Computed values

C$_9$H$_{12}$ClN (space group P$\bar{1}$, no. 2) was studied in r2SCAN+rVV10, where its elastic constant C$_{44}$ equals 3.0 GPa, its elastic constant C$_{55}$ equals 2.9 GPa, its elastic constant C$_{66}$ equals 7.6 GPa, its elastic constant C$_{14}$ equals 0.3 GPa, its elastic constant C$_{15}$ equals -1.7 GPa and its elastic constant C$_{16}$ equals -3.8 GPa. La$_4$BiAs$_2$Se (space group P2/m, no. 10) was studied in r2SCAN+rVV10, where its elastic constant C$_{44}$ equals 54.4 GPa, its elastic constant C$_{55}$ equals 54.9 GPa, its elastic constant C$_{66}$ equals 41.1 GPa, its elastic constant C$_{15}$ equals -21.7 GPa, its elastic constant C$_{25}$ equals 20.2 GPa and its elastic constant C$_{35}$ equals -0.1 GPa. FeVF$_6$ (space group R$\bar{3}$, no. 148) was studied in r2SCAN+U, where its elastic constant C$_{15}$ equals 0.1 GPa. Within r2SCAN, ZrF4 (space group P21/c) is found to have an elastic constant C$_{11}$ of 149 GPa, an elastic constant C$_{12}$ of 98.5 GPa, an elastic constant C$_{13}$ of 69.4 GPa, an elastic constant C$_{22}$ of 142 GPa, an elastic constant C$_{23}$ of 76.5 GPa and an elastic constant C$_{33}$ of 193 GPa. Co$_3$Ir$_2$Pt$_2$ (space group C2/m, no. 12) was studied in r2SCAN, where its elastic constant C$_{11}$ equals 399 GPa, its elastic constant C$_{12}$ equals 202 GPa, its elastic constant C$_{13}$ equals 145 GPa, its elastic constant C$_{22}$ equals 317 GPa, its elastic constant C$_{23}$ equals 215 GPa and its elastic constant C$_{33}$ equals 423 GPa. Ca$_3$Cu$_4$Si$_4$ (space group Immm, no. 71) was studied in r2SCAN, where its elastic constant C$_{11}$ equals 155 GPa, its elastic constant C$_{12}$ equals 52.4 GPa, its elastic constant C$_{13}$ equals 52.7 GPa, its elastic constant C$_{22}$ equals 168 GPa, its elastic constant C$_{23}$ equals 43.1 GPa and its elastic constant C$_{33}$ equals 151 GPa. Within r2SCAN, Mn2Pd3Pt4 (space group C2/m) is found to have an elastic constant C$_{46}$ of 5.2 GPa. Within r2SCAN, Rb$_4$PbO$_4$ (space group P$\bar{1}$, no. 2) is found to have an elastic constant C$_{45}$ of -2.2 GPa, an elastic constant C$_{46}$ of 0.6 GPa and an elastic constant C$_{56}$ of -0.1 GPa. NdCo2B2 (space group I4/mmm) was studied in r2SCAN, where its elastic constant C$_{11}$ equals 325 GPa, its elastic constant C$_{12}$ equals 100 GPa, its elastic constant C$_{13}$ equals 83.8 GPa, its elastic constant C$_{33}$ equals 207 GPa, its elastic constant C$_{44}$ equals 83.9 GPa and its elastic constant C$_{66}$ equals 145 GPa. Within r2SCAN, InV$_3$O$_9$ (space group C2/c, no. 15) is found to have an elastic constant C$_{11}$ of 51.8 GPa, an elastic constant C$_{12}$ of 23.4 GPa, an elastic constant C$_{13}$ of 11.9 GPa, an elastic constant C$_{22}$ of 76.8 GPa, an elastic constant C$_{23}$ of 27.8 GPa and an elastic constant C$_{33}$ of 53.5 GPa. Within r2SCAN+rVV10, Y$_5$Se$_5$S$_2$ (space group C2/m, no. 12) is found to have an elastic constant C$_{11}$ of 120 GPa, an elastic constant C$_{12}$ of 53.9 GPa, an elastic constant C$_{13}$ of 52.7 GPa, an elastic constant C$_{22}$ of 138 GPa, an elastic constant C$_{23}$ of 43.5 GPa and an elastic constant C$_{33}$ of 126 GPa. BaAg2SnTeS3 (space group P1) was studied in r2SCAN+rVV10, where its elastic constant C$_{44}$ equals 17.8 GPa, its elastic constant C$_{55}$ equals 14.8 GPa, its elastic constant C$_{66}$ equals 15.5 GPa, its elastic constant C$_{14}$ equals -3.4 GPa, its elastic constant C$_{15}$ equals 6.6 GPa and its elastic constant C$_{16}$ equals -5.4 GPa.